Relaxed structures from a DFT study of CoF2 adsorbed on Co/Si-terminated CoSi2(110)

They can include metastable forms and reference structures, such as a clean host or a free molecule. Learned potentials proposed many of the starting structures, and made any amorphous part.

A slab (Co31F2Si60, net moment 0.9 μB), relaxed in rev-vdW-DF2 with the first 54 atoms held:
93
Lattice="11.3475 0 0 -3.7825 10.6985 0 0 0 22.5" pbc="T T F"
Co 0 0 6
Si 6.935 0.446 6
Si 9.456 1.337 6
Co 5.043 1.783 6
Si 0.63 2.229 6
Si 3.152 3.12 6
Co -1.261 3.566 6
Si 5.674 4.012 6
Si 8.195 4.904 6
Co 3.783 5.349 6
Si -0.63 5.795 6
Si 1.891 6.687 6
Co -2.522 7.132 6
Si 4.413 7.578 6
Si 6.935 8.47 6
Co 2.522 8.915 6
Si -1.891 9.361 6
Si 0.63 10.253 6
Si 1.261 0.446 7.891
Co 8.195 0.892 7.891
Si 3.783 1.337 7.891
Si 6.304 2.229 7.891
Co 1.891 2.675 7.891
Si 8.826 3.12 7.891
Si 0 4.012 7.891
Co 6.935 4.458 7.891
Si 2.522 4.904 7.891
Si 5.043 5.795 7.891
Co 0.63 6.241 7.891
Si 7.565 6.687 7.891
Si -1.261 7.578 7.891
Co 5.674 8.024 7.891
Si 1.261 8.47 7.891
Si 3.782 9.361 7.891
Co -0.63 9.807 7.891
Si 6.304 10.253 7.891
Co 0 0 9.783
Si 6.935 0.446 9.783
Si 9.456 1.337 9.783
Co 5.043 1.783 9.783
Si 0.63 2.229 9.783
Si 3.152 3.12 9.783
Co -1.261 3.566 9.783
Si 5.674 4.012 9.783
Si 8.195 4.904 9.783
Co 3.783 5.349 9.783
Si -0.63 5.795 9.783
Si 1.891 6.687 9.783
Co -2.522 7.132 9.783
Si 4.413 7.578 9.783
Si 6.935 8.47 9.783
Co 2.522 8.915 9.783
Si -1.891 9.361 9.783
Si 0.63 10.253 9.783
Co 8.172 0.886 11.636
Co 1.897 2.667 11.636
Co 6.933 4.446 11.633
Co 0.632 6.253 11.632
Co 5.667 8.032 11.637
Co -0.607 9.813 11.636
Si 1.258 0.432 11.696
Si 3.822 1.362 11.732
Si 6.256 2.226 11.734
Si 8.839 3.116 11.698
Si -0.006 4.014 11.69
Si 2.534 4.91 11.688
Si 5.03 5.789 11.687
Si 7.571 6.684 11.689
Si -1.273 7.583 11.699
Si 1.309 8.472 11.735
Si 3.743 9.337 11.732
Si 6.308 10.266 11.695
Si 7.075 0.497 13.542
Si 0.643 2.236 13.528
Si 3.131 3.153 13.528
Si 5.678 4.056 13.534
Si 8.178 4.891 13.536
Si -0.612 5.808 13.537
Si 1.886 6.643 13.535
Si 4.433 7.545 13.527
Si 6.924 8.463 13.527
Si 0.491 10.202 13.542
Co -0.001 0 13.557
Si 9.459 1.343 13.576
Co -1.252 3.575 13.56
Co 3.783 5.349 13.567
Co 8.816 7.123 13.56
Si -1.894 9.356 13.576
Co 5.032 1.813 13.678
Co 2.535 8.886 13.678
Co 5.675 0 15.174
F 5.083 1.675 15.723
F 2.483 9.024 15.723

A slab (Co31F2Si60, net moment 0.8 μB), relaxed in rev-vdW-DF2 with the first 54 atoms held:
93
Lattice="11.3475 0 0 -3.7825 10.6985 0 0 0 22.5" pbc="T T F"
Co 0 0 6
Si 6.935 0.446 6
Si 9.456 1.337 6
Co 5.043 1.783 6
Si 0.63 2.229 6
Si 3.152 3.12 6
Co -1.261 3.566 6
Si 5.674 4.012 6
Si 8.195 4.904 6
Co 3.783 5.349 6
Si -0.63 5.795 6
Si 1.891 6.687 6
Co -2.522 7.132 6
Si 4.413 7.578 6
Si 6.935 8.47 6
Co 2.522 8.915 6
Si -1.891 9.361 6
Si 0.63 10.253 6
Si 1.261 0.446 7.891
Co 8.195 0.892 7.891
Si 3.783 1.337 7.891
Si 6.304 2.229 7.891
Co 1.891 2.675 7.891
Si 8.826 3.12 7.891
Si 0 4.012 7.891
Co 6.935 4.458 7.891
Si 2.522 4.904 7.891
Si 5.043 5.795 7.891
Co 0.63 6.241 7.891
Si 7.565 6.687 7.891
Si -1.261 7.578 7.891
Co 5.674 8.024 7.891
Si 1.261 8.47 7.891
Si 3.782 9.361 7.891
Co -0.63 9.807 7.891
Si 6.304 10.253 7.891
Co 0 0 9.783
Si 6.935 0.446 9.783
Si 9.456 1.337 9.783
Co 5.043 1.783 9.783
Si 0.63 2.229 9.783
Si 3.152 3.12 9.783
Co -1.261 3.566 9.783
Si 5.674 4.012 9.783
Si 8.195 4.904 9.783
Co 3.783 5.349 9.783
Si -0.63 5.795 9.783
Si 1.891 6.687 9.783
Co -2.522 7.132 9.783
Si 4.413 7.578 9.783
Si 6.935 8.47 9.783
Co 2.522 8.915 9.783
Si -1.891 9.361 9.783
Si 0.63 10.253 9.783
Co 8.172 0.886 11.637
Co 1.897 2.667 11.64
Co 6.933 4.447 11.627
Co 0.632 6.252 11.634
Co 5.668 8.03 11.632
Co -0.606 9.813 11.64
Si 1.257 0.432 11.696
Si 3.821 1.363 11.731
Si 6.255 2.229 11.734
Si 8.837 3.118 11.699
Si -0.008 4.014 11.691
Si 2.534 4.911 11.687
Si 5.032 5.789 11.688
Si 7.571 6.685 11.692
Si -1.275 7.582 11.699
Si 1.311 8.471 11.734
Si 3.745 9.334 11.732
Si 6.308 10.264 11.696
Si 7.073 0.495 13.54
Si 0.634 2.233 13.526
Si 3.135 3.156 13.526
Si 5.686 4.061 13.54
Si 8.167 4.887 13.543
Si -0.614 5.81 13.536
Si 1.888 6.641 13.535
Si 4.444 7.548 13.533
Si 6.913 8.459 13.534
Si 0.497 10.204 13.539
Si 9.458 1.342 13.575
Co -1.256 3.578 13.562
Co 3.784 5.35 13.566
Co 8.816 7.122 13.563
Si -1.896 9.354 13.573
Co 7.564 10.696 13.559
Co 5.031 1.816 13.68
Co 2.537 8.883 13.68
Co 5.675 0 15.173
F 5.089 1.675 15.722
F 2.486 9.026 15.722

A slab (Co31F2Si60, net moment 2.3 μB), relaxed in rev-vdW-DF2 with the first 54 atoms held:
93
Lattice="11.3475 0 0 -3.7825 10.6985 0 0 0 22.5" pbc="T T F"
Co 0 0 6
Si 6.935 0.446 6
Si 9.456 1.337 6
Co 5.043 1.783 6
Si 0.63 2.229 6
Si 3.152 3.12 6
Co -1.261 3.566 6
Si 5.674 4.012 6
Si 8.195 4.904 6
Co 3.783 5.349 6
Si -0.63 5.795 6
Si 1.891 6.687 6
Co -2.522 7.132 6
Si 4.413 7.578 6
Si 6.935 8.47 6
Co 2.522 8.915 6
Si -1.891 9.361 6
Si 0.63 10.253 6
Si 1.261 0.446 7.891
Co 8.195 0.892 7.891
Si 3.783 1.337 7.891
Si 6.304 2.229 7.891
Co 1.891 2.675 7.891
Si 8.826 3.12 7.891
Si 0 4.012 7.891
Co 6.935 4.458 7.891
Si 2.522 4.904 7.891
Si 5.043 5.795 7.891
Co 0.63 6.241 7.891
Si 7.565 6.687 7.891
Si -1.261 7.578 7.891
Co 5.674 8.024 7.891
Si 1.261 8.47 7.891
Si 3.782 9.361 7.891
Co -0.63 9.807 7.891
Si 6.304 10.253 7.891
Co 0 0 9.783
Si 6.935 0.446 9.783
Si 9.456 1.337 9.783
Co 5.043 1.783 9.783
Si 0.63 2.229 9.783
Si 3.152 3.12 9.783
Co -1.261 3.566 9.783
Si 5.674 4.012 9.783
Si 8.195 4.904 9.783
Co 3.783 5.349 9.783
Si -0.63 5.795 9.783
Si 1.891 6.687 9.783
Co -2.522 7.132 9.783
Si 4.413 7.578 9.783
Si 6.935 8.47 9.783
Co 2.522 8.915 9.783
Si -1.891 9.361 9.783
Si 0.63 10.253 9.783
Co 8.195 0.886 11.585
Co 6.935 4.462 11.583
Co 5.674 8.024 11.624
Si 1.239 0.446 11.696
Si 6.29 2.226 11.718
Co 1.891 2.675 11.709
Si 8.841 3.122 11.718
Si 2.544 4.903 11.697
Si 5.044 5.799 11.67
Co 0.615 6.215 11.701
Si 7.564 6.689 11.67
Si -1.27 7.582 11.691
Si 1.27 8.466 11.69
Si 3.784 9.358 11.67
Co -0.616 9.833 11.701
Si 6.304 10.248 11.671
Si 3.838 1.371 11.756
Si -0.055 3.978 11.755
Si 7.051 0.457 13.548
Si 0.575 2.218 13.538
Si 3.206 3.131 13.538
Si 8.077 4.891 13.549
Si -0.702 5.751 13.513
Si 1.988 6.715 13.491
Si 4.449 7.59 13.541
Si 6.898 8.458 13.541
Si -1.988 9.333 13.491
Si 0.701 10.296 13.515
Co 11.298 0.01 13.563
Si 9.35 1.259 13.553
Si 5.781 4.09 13.551
Co 3.833 5.34 13.563
Co 8.799 7.102 13.556
Co 2.548 8.946 13.555
Co 5.131 1.829 13.728
Co 9.999 3.522 13.727
Co 7.571 2.665 14.789
F 5.896 2.084 15.621
F 9.238 3.265 15.622

A slab (Co31F2Si60, net moment 2.3 μB), relaxed in rev-vdW-DF2 with the first 54 atoms held:
93
Lattice="11.3475 0 0 -3.7825 10.6985 0 0 0 22.5" pbc="T T F"
Co 0 0 6
Si 6.935 0.446 6
Si 9.456 1.337 6
Co 5.043 1.783 6
Si 0.63 2.229 6
Si 3.152 3.12 6
Co -1.261 3.566 6
Si 5.674 4.012 6
Si 8.195 4.904 6
Co 3.783 5.349 6
Si -0.63 5.795 6
Si 1.891 6.687 6
Co -2.522 7.132 6
Si 4.413 7.578 6
Si 6.935 8.47 6
Co 2.522 8.915 6
Si -1.891 9.361 6
Si 0.63 10.253 6
Si 1.261 0.446 7.891
Co 8.195 0.892 7.891
Si 3.783 1.337 7.891
Si 6.304 2.229 7.891
Co 1.891 2.675 7.891
Si 8.826 3.12 7.891
Si 0 4.012 7.891
Co 6.935 4.458 7.891
Si 2.522 4.904 7.891
Si 5.043 5.795 7.891
Co 0.63 6.241 7.891
Si 7.565 6.687 7.891
Si -1.261 7.578 7.891
Co 5.674 8.024 7.891
Si 1.261 8.47 7.891
Si 3.782 9.361 7.891
Co -0.63 9.807 7.891
Si 6.304 10.253 7.891
Co 0 0 9.783
Si 6.935 0.446 9.783
Si 9.456 1.337 9.783
Co 5.043 1.783 9.783
Si 0.63 2.229 9.783
Si 3.152 3.12 9.783
Co -1.261 3.566 9.783
Si 5.674 4.012 9.783
Si 8.195 4.904 9.783
Co 3.783 5.349 9.783
Si -0.63 5.795 9.783
Si 1.891 6.687 9.783
Co -2.522 7.132 9.783
Si 4.413 7.578 9.783
Si 6.935 8.47 9.783
Co 2.522 8.915 9.783
Si -1.891 9.361 9.783
Si 0.63 10.253 9.783
Co 8.195 0.892 11.625
Co 6.935 4.453 11.583
Co 5.674 8.029 11.583
Si 1.251 0.45 11.691
Si 3.792 1.334 11.691
Si 6.306 2.227 11.669
Co 1.906 2.7 11.699
Si 8.825 3.116 11.669
Si -0.021 4.011 11.697
Si 5.029 5.793 11.718
Co 0.63 6.241 11.712
Si 7.579 6.689 11.718
Si 1.282 8.47 11.697
Si 3.784 9.366 11.669
Co -0.646 9.782 11.7
Si 6.303 10.255 11.669
Si 2.578 4.936 11.756
Si -1.317 7.545 11.756
Si 6.97 0.458 13.539
Si 9.421 1.325 13.539
Si 0.535 2.201 13.492
Si 3.221 3.163 13.515
Si 5.792 4.023 13.548
Si -0.691 5.783 13.534
Si 1.953 6.699 13.534
Si 6.815 8.459 13.548
Si -1.961 9.318 13.514
Si 0.726 10.281 13.491
Co 5.071 1.815 13.556
Co 10.035 3.574 13.562
Si 8.089 4.825 13.552
Si 4.519 7.656 13.551
Co 2.573 8.908 13.562
Co 7.538 10.667 13.556
Co 3.871 5.393 13.727
Co 8.737 7.088 13.727
Co 6.305 6.241 14.789
F 4.636 5.647 15.623
F 7.973 6.835 15.623

A slab (Co31F2Si60), relaxed in rev-vdW-DF2 with the first 54 atoms held:
93
Lattice="11.3475 0 0 -3.7825 10.6985 0 0 0 22.5" pbc="T T F"
Co 0 0 6
Si 6.935 0.446 6
Si 9.456 1.337 6
Co 5.043 1.783 6
Si 0.63 2.229 6
Si 3.152 3.12 6
Co -1.261 3.566 6
Si 5.674 4.012 6
Si 8.195 4.904 6
Co 3.783 5.349 6
Si -0.63 5.795 6
Si 1.891 6.687 6
Co -2.522 7.132 6
Si 4.413 7.578 6
Si 6.935 8.47 6
Co 2.522 8.915 6
Si -1.891 9.361 6
Si 0.63 10.253 6
Si 1.261 0.446 7.891
Co 8.195 0.892 7.891
Si 3.783 1.337 7.891
Si 6.304 2.229 7.891
Co 1.891 2.675 7.891
Si 8.826 3.12 7.891
Si 0 4.012 7.891
Co 6.935 4.458 7.891
Si 2.522 4.904 7.891
Si 5.043 5.795 7.891
Co 0.63 6.241 7.891
Si 7.565 6.687 7.891
Si -1.261 7.578 7.891
Co 5.674 8.024 7.891
Si 1.261 8.47 7.891
Si 3.782 9.361 7.891
Co -0.63 9.807 7.891
Si 6.304 10.253 7.891
Co 0 0 9.783
Si 6.935 0.446 9.783
Si 9.456 1.337 9.783
Co 5.043 1.783 9.783
Si 0.63 2.229 9.783
Si 3.152 3.12 9.783
Co -1.261 3.566 9.783
Si 5.674 4.012 9.783
Si 8.195 4.904 9.783
Co 3.783 5.349 9.783
Si -0.63 5.795 9.783
Si 1.891 6.687 9.783
Co -2.522 7.132 9.783
Si 4.413 7.578 9.783
Si 6.935 8.47 9.783
Co 2.522 8.915 9.783
Si -1.891 9.361 9.783
Si 0.63 10.253 9.783
Co 8.21 0.896 11.618
Si -0.03 3.986 11.609
Co 6.957 4.457 11.641
Si 2.565 4.898 11.606
Co 5.639 8.014 11.625
Co -0.634 9.823 11.596
Si 1.241 0.44 11.7
Si 3.8 1.346 11.703
Si 6.304 2.219 11.69
Co 1.889 2.672 11.653
Si 8.84 3.116 11.7
Si 5.049 5.781 11.691
Si 7.559 6.711 11.688
Si -1.29 7.585 11.74
Si 1.277 8.492 11.738
Si 3.759 9.375 11.701
Si 6.313 10.239 11.693
Co 0.62 6.271 11.857
Si 9.46 1.316 13.536
Co -1.221 3.548 13.539
Si 5.689 3.994 13.523
Co 1.287 4.391 13.477
Si 8.216 4.906 13.523
Co 3.774 5.308 13.527
Si 4.397 7.575 13.54
Si -1.837 9.428 13.534
Si 0.54 10.267 13.54
Si 7.033 0.505 13.556
Co 5.079 1.748 13.579
Si 0.606 2.153 13.59
Si 3.221 3.079 13.591
Co 8.698 7.212 13.577
Si 6.804 8.451 13.567
Co 2.551 9.053 13.586
Co 7.562 10.644 13.575
Si -0.651 5.708 13.727
Si 1.97 6.628 13.725
F -0.9 6.579 15.117
F 1.621 7.46 15.119

A slab (Co31F2Si60), relaxed in rev-vdW-DF2 with the first 54 atoms held:
93
Lattice="11.3475 0 0 -3.7825 10.6985 0 0 0 22.5" pbc="T T F"
Co 0 0 6
Si 6.935 0.446 6
Si 9.456 1.337 6
Co 5.043 1.783 6
Si 0.63 2.229 6
Si 3.152 3.12 6
Co -1.261 3.566 6
Si 5.674 4.012 6
Si 8.195 4.904 6
Co 3.783 5.349 6
Si -0.63 5.795 6
Si 1.891 6.687 6
Co -2.522 7.132 6
Si 4.413 7.578 6
Si 6.935 8.47 6
Co 2.522 8.915 6
Si -1.891 9.361 6
Si 0.63 10.253 6
Si 1.261 0.446 7.891
Co 8.195 0.892 7.891
Si 3.783 1.337 7.891
Si 6.304 2.229 7.891
Co 1.891 2.675 7.891
Si 8.826 3.12 7.891
Si 0 4.012 7.891
Co 6.935 4.458 7.891
Si 2.522 4.904 7.891
Si 5.043 5.795 7.891
Co 0.63 6.241 7.891
Si 7.565 6.687 7.891
Si -1.261 7.578 7.891
Co 5.674 8.024 7.891
Si 1.261 8.47 7.891
Si 3.782 9.361 7.891
Co -0.63 9.807 7.891
Si 6.304 10.253 7.891
Co 0 0 9.783
Si 6.935 0.446 9.783
Si 9.456 1.337 9.783
Co 5.043 1.783 9.783
Si 0.63 2.229 9.783
Si 3.152 3.12 9.783
Co -1.261 3.566 9.783
Si 5.674 4.012 9.783
Si 8.195 4.904 9.783
Co 3.783 5.349 9.783
Si -0.63 5.795 9.783
Si 1.891 6.687 9.783
Co -2.522 7.132 9.783
Si 4.413 7.578 9.783
Si 6.935 8.47 9.783
Co 2.522 8.915 9.783
Si -1.891 9.361 9.783
Si 0.63 10.253 9.783
Co 8.191 0.908 11.596
Co 1.905 2.68 11.617
Si 5.013 5.769 11.609
Co 0.652 6.24 11.64
Si 7.608 6.681 11.606
Co -0.665 9.797 11.624
Si 1.237 0.46 11.701
Si 3.791 1.324 11.694
Si 6.284 2.223 11.7
Si 8.844 3.13 11.704
Si 0 4.003 11.69
Co 6.933 4.455 11.653
Si 2.536 4.9 11.7
Si -1.254 7.564 11.691
Si 1.254 8.493 11.688
Si 3.753 9.368 11.741
Si 6.321 10.275 11.737
Co 5.664 8.054 11.857
Si 6.989 0.513 13.534
Si 9.367 1.352 13.539
Si 3.156 3.099 13.536
Co 3.821 5.332 13.539
Si -0.611 5.779 13.525
Co 6.33 6.174 13.477
Si 1.908 6.688 13.525
Co 8.818 7.091 13.526
Si -1.907 9.358 13.54
Co 0.029 0.138 13.586
Co 5.04 1.728 13.575
Si 0.73 2.289 13.557
Co -1.224 3.532 13.58
Si 5.648 3.936 13.589
Si 8.265 4.862 13.591
Co 2.393 8.995 13.577
Si 0.499 10.234 13.567
Si 4.392 7.492 13.726
Si 7.014 8.411 13.725
F 4.142 8.363 15.116
F 6.663 9.242 15.119
